Calculated properties

With r2SCAN+SOC, we obtain for tetragonal LaAgSi (I4₁md) (ε_biax = +2.4% in the (001) plane) a V/N of 24 Å^3/atom.
With r²SCAN, we obtain for orthorhombic Au₃Cu₅ (Cmmm) (ε_biax = +1.2% in the (001) plane) a lowest zone-center optical phonon frequency (negative if imaginary) of 63.75 cm⁻¹.
With GGA-PBEsol, we obtain for orthorhombic NH₄At (Imm2) a V/N of 17 Å^3/atom.
Calculations on hexagonal BaRuTe (P6̄m2) with N12 yield an average DOS within approximately ±0.2 eV of the Fermi level of 1.148 states/eV per atom, an intraband plasma frequency ωp (isotropic average) of 4.302 eV, an in-plane Drude plasma frequency of 5.229 eV, a Drude ħω_p (c-axis component) of 0.922 eV, a direction-averaged resistivity scaling figure of merit (ρ0λ) of 12.10 10⁻¹⁶ Ω m² and a basal-plane ρλ of 8.233 10⁻¹⁶ Ω m².
Calculations on Ag3NbSeTe3 (R3m) with HLE17 yield a computed band-gap energy of 0.5 eV.
Calculations on hexagonal ScAgGa (P6̄m2) (+1.5% uniaxial deformation along [11̄00], cell otherwise fixed) with r²SCAN yield an average DOS within approximately ±0.2 eV of the Fermi level of 0.695 states/eV per atom, a Fermi velocity averaged over the Fermi surface of 4.343 10⁵ m/s, an E_strained − E_unstrained of 2.442 meV/atom and a stress along the uniaxial loading direction (positive for tension) of 2.732 GPa.
Calculations on ZnPb4Se2Te3 (I-4m2) with LDA yield a CBM effective mass of 0.60 m_0.
With r²SCAN, we obtain for orthorhombic Ba₂AlSi₃ (Imm2) a formation energy from the elements of -0.4 eV atom⁻¹.